{"compound": "Ca2 Ga1 Zn5", "space_group": "Cmcm", "method": "r²SCAN", "L* (CIELAB colour)": 86, "a* (CIELAB colour)": -2, "CIELAB b* (+ yellow, − blue)": 8, "metric chroma C*ab": 8}
{"compound": "As1 La1 Rh2", "space_group": "Cmcm", "method": "r²SCAN", "L* (CIELAB colour)": 76, "a* (CIELAB colour)": -1, "CIELAB b* (+ yellow, − blue)": 1, "metric chroma C*ab": 1}
{"compound": "Pd2Ga3", "space_group": "P-3m1", "method": "r²SCAN", "L* (CIELAB colour)": 80, "a* (CIELAB colour)": -1, "CIELAB b* (+ yellow, − blue)": 2, "metric chroma C*ab": 2}
{"compound": "lautite (CuAsS)", "method": "r²SCAN", "L* (CIELAB colour)": 68, "a* (CIELAB colour)": -3, "CIELAB b* (+ yellow, − blue)": -1, "metric chroma C*ab": 3}
{"compound": "Cu3 Nb1 Pd12", "space_group": "P4/mmm", "method": "r²SCAN", "L* (CIELAB colour)": 84, "a* (CIELAB colour)": 2, "CIELAB b* (+ yellow, − blue)": 6, "metric chroma C*ab": 7}
{"compound": "La3Ga3Si2", "space_group": "Cmcm", "method": "r²SCAN", "L* (CIELAB colour)": 74, "a* (CIELAB colour)": 4, "CIELAB b* (+ yellow, − blue)": 0.00, "metric chroma C*ab": 4}
{"compound": "ordered Zr0.5Ti0.5Cu", "space_group": "Fm-3m", "method": "r²SCAN", "L* (CIELAB colour)": 69, "a* (CIELAB colour)": 10, "CIELAB b* (+ yellow, − blue)": -3, "metric chroma C*ab": 10}
{"compound": "Al5 Ca1 Pt2", "space_group": "Immm", "method": "r²SCAN", "L* (CIELAB colour)": 80, "a* (CIELAB colour)": -1, "CIELAB b* (+ yellow, − blue)": 0.00, "metric chroma C*ab": 1}
{"compound": "Y5Ir4Pd", "space_group": "P4/mmm", "method": "r²SCAN", "L* (CIELAB colour)": 77, "a* (CIELAB colour)": 4, "CIELAB b* (+ yellow, − blue)": 23, "metric chroma C*ab": 23}
{"compound": "Fe2 Ge2 Th1", "space_group": "I4/mmm", "method": "r²SCAN", "L* (CIELAB colour)": 75, "a* (CIELAB colour)": 2, "CIELAB b* (+ yellow, − blue)": 5, "metric chroma C*ab": 5}
{"compound": "Ag2TeS3", "space_group": "C2/c", "method": "r²SCAN", "L* (CIELAB colour)": 78, "a* (CIELAB colour)": -1, "CIELAB b* (+ yellow, − blue)": -2, "metric chroma C*ab": 3}
{"compound": "Ca3Pd7P2", "space_group": "Cmmm", "method": "r²SCAN", "L* (CIELAB colour)": 79, "a* (CIELAB colour)": -2, "CIELAB b* (+ yellow, − blue)": 7, "metric chroma C*ab": 7}
{"compound": "Bi2 Sr1 Zn1", "space_group": "Pnma", "method": "r2SCAN+rVV10", "L* (CIELAB colour)": 73, "a* (CIELAB colour)": -4, "CIELAB b* (+ yellow, − blue)": -9, "metric chroma C*ab": 9}
{"compound": "ordered Cs0.5Na0.5N2", "space_group": "I41/amd", "method": "r²SCAN", "L* (CIELAB colour)": 66, "a* (CIELAB colour)": 21, "CIELAB b* (+ yellow, − blue)": 90, "metric chroma C*ab": 93}
{"compound": "Ga2 Mo1 Zn1", "space_group": "I4/mmm", "method": "r²SCAN", "L* (CIELAB colour)": 76, "a* (CIELAB colour)": -2, "CIELAB b* (+ yellow, − blue)": -1, "metric chroma C*ab": 2}
{"compound": "Ca1 Ge2 Mg1 Rh2", "space_group": "P4mm", "method": "r²SCAN", "L* (CIELAB colour)": 74, "a* (CIELAB colour)": 0.00, "CIELAB b* (+ yellow, − blue)": 3, "metric chroma C*ab": 3}